Simulation summary

According to r2SCAN molecular dynamics, one impact of a neutral 14.3 eV Xe atom on clean Pt(111) (polar angle of incidence 45°, impact parameters of 1.61 Å and 0.84 Å with respect to two first-layer Pt atoms, surface temperature 0 K, evaluated when the force on the projectile peaks) (remark: one trajectory, not a mean) has a force on the projectile of 17.1 eV/Å, a distance from the projectile to the nearest Pt atom of 2.07 Å, a depth of the projectile (below the host's highest atom, negative above it) of -1.98 Å and a kinetic energy of the projectile of 9.81 eV.
At the r2SCAN+rVV10 level, (1,3-cyclohexadiene)(p-cymene)ruthenium adsorbed on bare W(110) (1.13 nm² cell) (remark: crowded by its periodic images; the adsorbed molecule has a nearly broken bond) shows a molecular adsorption energy (negative if bound) of -4.72 eV.
According to ωB97M-V//ωB97X-D3(BJ), the dipolar dissociation (DD) channel e⁻ + Ti(NH$_2$)$_2$ → [NH$_2$]⁻ + [Ti(NH$_2$)]⁺ + e⁻ (gas phase) (remark: not checked against measurements) has a thermochemical threshold energy at 0 K of 9.52 eV.
According to HSE06 on r2SCAN geometries, a Zn atom (bonded to 4 O; 3.71 Å from the defect) at an O vacancy holding one H (charge +1; as H on metal; the missing O was bonded to 3 In and 1 Ga; nearest metals In at 2.0 Å, In at 2.2 Å, In at 2.3 Å, Ga at 2.8 Å and Zn at 3.2 Å) in amorphous In-Ga-Zn oxide (In:Ga:Zn = 3:1:2) (remark: such values missed their lab check; a learned potential made the glass) has a quadrupole coupling C_Q of ⁶⁷Zn of 32.7 MHz.
At the DFT-r2SCAN level, an O atom (bonded to 2 In and 1 Ga; 2.29 Å from the defect) at interstitial H (charge -1; as a hydroxyl; nearest metals In at 2.6 Å, In at 2.7 Å, In at 2.7 Å, Zn at 2.8 Å and Ga at 2.9 Å) in amorphous InGaZnO_x (In/Ga/Zn molar ratio 5/1/6) (remark: such values missed their lab check; a learned potential made the glass; metals trap two of the electrons, and in HSE06 such forms are almost never as stable as charge +1; includes a lasting rearrangement of the glass; the sign means little, as η is near 1) shows a quadrupole coupling C_Q of ¹⁷O of -5.04 MHz and a field-gradient asymmetry η of 0.98.
At the transition-state theory on r2SCAN+rVV10 (no better than guessing on published processes) level, the initial uptake of HfCl4 after the inhibitor 3-hexyne (100 Pa; a full layer wherever it stays) on clean Cu(111) vs. hydroxylated m-ZrO$_2$($\bar{1}$11) with 4.5 bridging OH/nm² (precursor partial pressure 10 Pa) (remark: this method missed its lab check on sticking probabilities; first steps on ideal surfaces, not a film's selectivity; the limits are for a further step that takes 1 s or no time; this approach missed its lab check on selectivity; uptake on Cu(111) is rough; uptake on ZrO2 is rough) shows a lower limit of log10 of the uptake rate on Cu(111) over that on ZrO2 (250 °C) of -10.5, a lower limit of log10 of the uptake rate on Cu(111) over that on ZrO2 (350 °C) of -11.3, a upper limit of log10 of the uptake rate on Cu(111) over that on ZrO2 (250 °C) of -0.1 and a upper limit of log10 of the uptake rate on Cu(111) over that on ZrO2 (350 °C) of -0.3.
At the DFT-r2SCAN level, a Ga atom (bonded to 4 O; 3.86 Å from the defect) at interstitial H (charge -1; as a hydroxyl; nearest metals Zn at 2.6 Å, Ga at 2.6 Å, In at 2.8 Å, Ga at 2.9 Å and Zn at 3.3 Å) in amorphous InGaZnO_x (In/Ga/Zn molar ratio 3/2/1) (remark: such values missed their lab check; a learned potential made the glass; metals trap two of the electrons, and in HSE06 such forms are almost never as stable as charge +1; includes a lasting rearrangement of the glass) shows a quadrupole coupling C_Q of ⁷¹Ga of 14.1 MHz and a field-gradient asymmetry η of 0.62.
According to RPBE//rev-vdW-DF2, the reaction HfN* → Hf* + N* on Hf/N-terminated HfN(100) (remark: the program warned about an electronic state) has an activation barrier from the adsorbed reactant of 3.19 eV.
According to HSE06-D3(BJ)//r2SCAN+rVV10, the reaction H* + H* → H2(g) (recombinative desorption) at the two atoms of one dimer (Si-H and Si-H) on otherwise clean silicon(001)-2×1, strained by +1.5% in-plane (surface cell area 2.44 nm²) (remark: r2SCAN+rVV10 missed its lab check on barriers) has an activation barrier of 2.45 eV and a reverse barrier (from the adsorbed products) of 0.46 eV.
At the ωB97M-V//r2SCAN+rVV10 level, tetrakis(dimethylamido)hafnium adsorbed on a full inhibitor layer of butylphosphonic acid (bound by BuPO3H2 + OH* → PC4H10O3* + H2O; 3.3 per nm²) on amorphous HfO$_2$ with 6.7 OH/nm² (1.19 nm² surface unit cell) (remark: not checked against measurements; one patch of a glass that a learned potential made) shows a molecular adsorption energy (negative if bound) of -0.87 eV.
According to LAK + Boltzmann transport, MnP-type PdSi(010) with one N adatom per surface cell (lateral cell area of 137 Å²) (remark: the same calculation in r2SCAN missed its lab check on pure metals) has a diffuseness 1 - p of electron scattering (share of drift momentum lost, 0 if specular) of 0.764, an added resistivity times thickness per surface of a thick film (averaged over current directions) of 17.30 μΩ cm nm, an added resistivity times thickness per surface of a thick film (current along [100]) of 14.63 μΩ cm nm, an added resistivity times thickness per surface of a thick film (current along [001]) of 19.96 μΩ cm nm, a diffuse-scattering cross-section per defect of 37.9 Å² and a rise in resistivity times thickness over the clean surface's, scaled to one defect per nm² of 8.58 μΩ cm nm.
According to HSE06 ΔSCF on r2SCAN+rVV10 geometries, a Si atom (in SiH2; bonded to 2 H, and to 2 O and Zr of the surface) of reacted SiH2I2 (split into SiH2 (on O and Zr), I (on Zr) and I (with no bond to the surface)) on hydroxylated monoclinic ZrO2(-111), with 4.5 bridging OH per nm² (coverage 0.75 per nm²) (remark: its lab check passed, but had no case like this; other products may be lower) has a core-level Si 2p3/2 binding energy (from the vacuum level of the adsorbate-free surface, calibrated to one measured line) of 106.60 eV.
According to B3LYP-D4/C-PCM, the TS1 structure for attack of HF on Al(OH)F(H$_2$O)-OAl(OH)$_2$(H$_2$O) (a molecular model of Al$_2$O$_3$) leading to Al–O cleavage in water (3 further explicit waters, etchant at 1 mol/L, a path on which the metal first binds the new group; at this point: Al-F forms and H transfer) has a Al-O distance (bond to the leaving group) of 1.808 Å, a magnitude of the imaginary frequency of 130 cm-1, a Al-F distance (forming bond) of 2.715 Å and an angle between the forming bond and the bond to the leaving group of 58 degrees.
According to DFT-r2SCAN, an In atom (bonded to 6 O; 3.00 Å from the defect) at an O vacancy holding two H (charge +2; as one H on metal and a hydroxyl; the missing O was bonded to 2 In, 1 Ga and 1 Zn; nearest metals Ga at 1.9 Å, Zn at 2.1 Å, In at 2.3 Å, In at 2.5 Å and Zn at 3.3 Å) in a-InGaZnO$_4$ (cooling rate 3 K/ps) (remark: not checked against measurements; a learned potential made the glass; without the cell's charged background, about 0.2 eV higher per unit of positive charge; with the core hole its sign may differ) has an initial-state In 1s binding-energy shift (relative to its element's mean in the defect-free film) of 0.27 eV and an initial-state In 1s binding-energy shift (relative to the same atom without the defect) of -0.10 eV.
At the r2SCAN+rVV10//rev-vdW-DF2 level, the reaction Ta(NH3)F* → TaF* + NH3* on N-terminated ε-TaN(10-11) (remark: the same calculation in rev-vdW-DF2 missed its lab check; the barrier may be too low, as DFT didn't follow the whole path; the saddle is mainly another motion than the bond's breaking) shows an activation barrier from the adsorbed reactant of 0.35 eV.
According to HSE06 on r2SCAN geometries, an O atom (bonded to 3 In and 1 Ga; 3.34 Å from the defect) at interstitial H (charge +1; as a hydroxyl; nearest metals In at 2.7 Å, In at 2.7 Å, In at 2.9 Å, Ga at 2.9 Å and In at 3.0 Å) in amorphous ternary oxide containing indium and gallium in a mole ratio of 1 to 1 (remark: such values missed their lab check; a learned potential made the glass) has a quadrupole coupling C_Q of ¹⁷O of -1.94 MHz.